Computed values

PET-OMat-S (machine-learned potential) gives tetragonal Ag1 Al3 Cu1 in I4mm, #107 an elastic modulus C44 of 0.43 GPa and a ν (Hill average) of 0.445. MACE-MPA-0 (machine-learned potential) gives rhombohedral lanthanum lutetium oxide in R3̄, #148 an elastic modulus C44 of 52.35 GPa, a ν (Hill average) of 0.315, a longitudinal wave speed c_L in a polycrystal of 4.969 km/s, a polycrystalline transverse sound velocity of 2.581 km/s and an elastic Debye temperature θ_D of 344.6 K. SevenNet-l3i5 (machine-learned potential) gives tetragonal Co1 Hf5 Zn4 in P4/mmm, #123 (remark: doubtful: it relaxed to a cell whose proportions differ from the given one's by over 8%) an elastic modulus C44 of 18.55 GPa, a ν (Hill average) of 0.415, a longitudinal wave speed c_L in a polycrystal of 3.672 km/s, a polycrystalline transverse sound velocity of 1.402 km/s and an elastic Debye temperature θ_D of 182.3 K. PBEsol predicts that Pb2TiSnO6 in P4/mmm has an elastic modulus C44 of 88.41 GPa, a ν (Hill average) of 0.281, a longitudinal wave speed c_L in a polycrystal of 5.823 km/s, a polycrystalline transverse sound velocity of 3.213 km/s, an elastic Debye temperature θ_D of 456.2 K and a direction-averaged hole mass m_h (harmonic mean) of 0.493 m_e.